DFT results

Within r2SCAN+rVV10, dicarbonyl(cyclopentadienyl)(ethyl)ruthenium adsorbed on Co native oxide surface model: wurtzite CoO(0001), 5.7 OH/nm², all bridging (1.40 nm² cell) is found to have a change in the cell's dipole moment on adsorption (positive if its positive end points outward) of 0.42 e Å, a zero-point correction to the adsorption energy of 0.01 eV and a harmonic entropy of adsorption (250 °C, 1 bar) of -188 J/(mol K).
Within r2SCAN+rVV10, tricarbonyl(trimethylenemethane)ruthenium adsorbed on β-Si3N4(0001) with 6.0 Si-H and 6.0 NH per nm² (1.50 nm² cell) is found to have a change in the cell's dipole moment on adsorption (positive if its positive end points outward) of 0.05 e Å, a zero-point correction to the adsorption energy of 0.01 eV and a harmonic entropy of adsorption (250 °C, 1 bar) of -172 J/(mol K).
MoF6 adsorbed on OH-covered m-HfO2(-111) (terminal hydroxyls: 2.3 nm⁻², bridging hydroxyls: 2.3 nm⁻²) (1.31 nm² cell) was studied in r2SCAN+rVV10 (remark: includes a rearrangement of the surface; the adsorbed molecule has a nearly broken bond; the reference surface relaxed to a lower form), where its change in the cell's dipole moment on adsorption (positive if its positive end points outward) equals -0.57 e Å, its zero-point correction to the adsorption energy equals 0.06 eV and its harmonic entropy of adsorption (250 °C, 1 bar) equals -207 J/(mol K).
Aniline adsorbed on θ-TaN(0001) with every next-layer N site taken by NH (0.89 nm² cell) was studied in r2SCAN+rVV10 (remark: a structure isn't fully relaxed), where its change in the cell's dipole moment on adsorption (positive if its positive end points outward) equals -0.18 e Å, its change in work function on adsorption equals 0.38 eV, its zero-point correction to the adsorption energy equals 0.01 eV and its harmonic entropy of adsorption (250 °C, 1 bar) equals -158 J/(mol K).
H2 adsorbed on a full inhibitor layer of HCOOH (bound by HCOOH → CHO2* + ½ H2; 7.4 per nm²) on clean W(110) (1.48 nm² cell) was studied in r2SCAN+rVV10, where its change in the cell's dipole moment on adsorption (positive if its positive end points outward) equals -0.02 e Å, its change in work function on adsorption equals 0.02 eV, its zero-point correction to the adsorption energy equals 0.07 eV and its harmonic entropy of adsorption (250 °C, 1 bar) equals -81 J/(mol K).
MoCl5 adsorbed on H-terminated Si0.5Ge0.5(100)-(2×1) (one H per dimer atom) (1.22 nm² cell) was studied in r2SCAN+rVV10 (remark: one random arrangement of the alloy), where its change in the cell's dipole moment on adsorption (positive if its positive end points outward) equals -0.40 e Å, its zero-point correction to the adsorption energy equals 0.00 eV and its harmonic entropy of adsorption (250 °C, 1 bar) equals -166 J/(mol K).
Mo(CO)6 adsorbed on alpha-cristobalite SiO2(101) with 4.9 surface Si-H sites/nm² (1.63 nm² cell) was studied in r2SCAN+rVV10, where its change in the cell's dipole moment on adsorption (positive if its positive end points outward) equals -0.02 e Å, its zero-point correction to the adsorption energy equals 0.01 eV and its harmonic entropy of adsorption (250 °C, 1 bar) equals -163 J/(mol K).
Within r2SCAN+rVV10, tris(acetylacetonato)ruthenium adsorbed on OH-terminated amorphous Al2O3 (7.2 OH nm⁻²) (2.22 nm² cell) (remark: a lower, reacted state exists; one patch of a glass that a learned potential made; the slab has a lower form) is found to have a change in the cell's dipole moment on adsorption (positive if its positive end points outward) of 0.38 e Å, a zero-point correction to the adsorption energy of 0.09 eV and a harmonic entropy of adsorption (250 °C, 1 bar) of -263 J/(mol K).
Bis(1-dimethylamino-2-propoxo)copper adsorbed on clean Cu(111) (1.48 nm² cell) was studied in r2SCAN+rVV10 (remark: a lower, reacted state exists), where its change in the cell's dipole moment on adsorption (positive if its positive end points outward) equals 1.17 e Å, its change in work function on adsorption equals -1.43 eV, its zero-point correction to the adsorption energy equals -0.06 eV and its harmonic entropy of adsorption (250 °C, 1 bar) equals -202 J/(mol K).
Bis(ethylcyclopentadienyl)manganese adsorbed on clean Ru(0001) (1.01 nm² cell) was studied in r2SCAN+rVV10 (remark: crowded by its periodic images; the adsorbed molecule has a nearly broken bond), where its change in the cell's dipole moment on adsorption (positive if its positive end points outward) equals 0.99 e Å, its change in work function on adsorption equals -1.80 eV, its zero-point correction to the adsorption energy equals -0.13 eV and its harmonic entropy of adsorption (250 °C, 1 bar) equals -264 J/(mol K).
Within r2SCAN+rVV10, H2 adsorbed on a full inhibitor layer of acetylacetone (enol) (bound by Hacac → C5H7O2* + ½ H2; 2.4 per nm²) on clean Pt(111) (1.67 nm² cell) is found to have a change in the cell's dipole moment on adsorption (positive if its positive end points outward) of 0.00 e Å, a change in work function on adsorption of 0.00 eV, a zero-point correction to the adsorption energy of 0.03 eV and a harmonic entropy of adsorption (250 °C, 1 bar) of -59 J/(mol K).
H2 adsorbed on amorphous TiO2 with 4.1 OH per nm², carrying the product of Ru(acac)2(CO)2 → Ru(acac)2(CO)* + CO (1.46 nm² cell) was studied in r2SCAN+rVV10 (remark: one patch of a glass that a learned potential made), where its change in the cell's dipole moment on adsorption (positive if its positive end points outward) equals 0.01 e Å, its zero-point correction to the adsorption energy equals 0.07 eV and its harmonic entropy of adsorption (250 °C, 1 bar) equals -81 J/(mol K).
H2 adsorbed on a full inhibitor layer of acetic acid (bound by AcOH + OH* → C2H3O2* + H2O; 3.4 per nm²) on amorphous WO3 with 4.1 OH per nm² (a model of tungsten's native oxide) (1.46 nm² cell) was studied in r2SCAN+rVV10 (remark: one patch of a glass that a learned potential made; the reference surface relaxed to a lower form), where its change in the cell's dipole moment on adsorption (positive if its positive end points outward) equals 0.00 e Å, its zero-point correction to the adsorption energy equals 0.05 eV and its harmonic entropy of adsorption (250 °C, 1 bar) equals -71 J/(mol K).
Within r2SCAN+rVV10, bis(ethylcyclopentadienyl)ruthenium adsorbed on bare TiC(100) (1.21 nm² cell) is found to have a change in the cell's dipole moment on adsorption (positive if its positive end points outward) of 0.32 e Å, a change in work function on adsorption of -0.46 eV, a zero-point correction to the adsorption energy of -0.01 eV and a harmonic entropy of adsorption (250 °C, 1 bar) of -190 J/(mol K).
H2 adsorbed on AlN(0001), with NH2 on three in four of the top Al atoms and NH3 on the rest, carrying the product of N-H* + Mo(NMe2)4 → N-Mo(NMe2)3* + HNMe2 (1.00 nm² cell) was studied in r2SCAN+rVV10 (remark: the polar slab has an unscreened field; the precursor's own reaction is doubtful; the reference surface relaxed to a lower form), where its change in the cell's dipole moment on adsorption (positive if its positive end points outward) equals 0.00 e Å, its zero-point correction to the adsorption energy equals 0.04 eV and its harmonic entropy of adsorption (250 °C, 1 bar) equals -66 J/(mol K).
Within r2SCAN+rVV10, H2 adsorbed on a full inhibitor layer of aniline (bound by aniline + OH* → C6H6N* + H2O; 2.7 per nm²) on amorphous MoO3 with an OH density of 4.1 nm⁻², as a model of native Mo oxide (1.46 nm² cell) (remark: one patch of a glass that a learned potential made) is found to have a change in the cell's dipole moment on adsorption (positive if its positive end points outward) of -0.02 e Å, a zero-point correction to the adsorption energy of 0.04 eV and a harmonic entropy of adsorption (250 °C, 1 bar) of -60 J/(mol K).
Bis(acetylacetonato)dicarbonylruthenium adsorbed on TiN(111) surface with a full O monolayer at bulk-continuation N sites, one in three O present as O-H (1.62 nm² cell) was studied in r2SCAN+rVV10, where its change in the cell's dipole moment on adsorption (positive if its positive end points outward) equals -0.12 e Å, its change in work function on adsorption equals 0.14 eV, its zero-point correction to the adsorption energy equals 0.05 eV and its harmonic entropy of adsorption (250 °C, 1 bar) equals -262 J/(mol K).
Within r2SCAN+rVV10, tetrakis(tert-butoxo)hafnium adsorbed on amorphous Si2N2O slab bearing NH2 (1.7 nm⁻²), OH (3.4 nm⁻²) and NH (3.4 nm⁻²) (1.18 nm² cell) (remark: a lower, reacted state exists; crowded by its periodic images; one patch of a glass that a learned potential made; the slab has a lower form) is found to have a change in the cell's dipole moment on adsorption (positive if its positive end points outward) of 0.07 e Å, a zero-point correction to the adsorption energy of 0.10 eV and a harmonic entropy of adsorption (250 °C, 1 bar) of -283 J/(mol K).
Within r2SCAN+rVV10, MoO2Cl2 adsorbed on Co(0001) surface with a full monolayer of hydrogen adsorbed at fcc sites (0.84 nm² cell) is found to have a change in the cell's dipole moment on adsorption (positive if its positive end points outward) of -0.13 e Å, a change in work function on adsorption of 0.27 eV, a zero-point correction to the adsorption energy of 0.01 eV and a harmonic entropy of adsorption (250 °C, 1 bar) of -156 J/(mol K).